DFT results

crystal	space group	system	theory	result
tetragonal Ba2IrAgC	P4/mmm, No. 123	neutral missing C atom, supercell size: 30 atoms	r²SCAN	density of states within about 0.4 eV of the Fermi level 0.529 states/eV per atom
Cd2Hg2SSe3	Pm	Br substituting for S, 1 in 4	GGA-PBEsol	substitution energy 0.13 eV
TeOF2	Pca21	N substituting for O, 25% N	rVV10	calculated widest gap near the Fermi level 1.750 eV; calculated gap between filled and empty levels 0.396 eV
tetragonal BaSr2CaSb2O	I4mm, No. 107	-	r²SCAN	hole mass (harmonic mean over directions) 0.314 m_e; shear modulus (Hill average) 24.04 GPa; Young's modulus (Hill average) 59.19 GPa; elastic constant C11 82.91 GPa; elastic constant C12 21.64 GPa; elastic constant C13 21.88 GPa